DFT results

formula & space group & case & theory & result \\
\hline
K$_4$TlInCl$_6$ & C2/m, #12 & - & HSE06 & formation enthalpy -1.71 eV per atom \\
MAX-phase Zr$_2$InN & - & As on the N site, 1 out of 8 & r²SCAN+SOC & density of states N(E) averaged over approximately E$_F$ ± 0.4 eV 0.397 states/eV per atom \\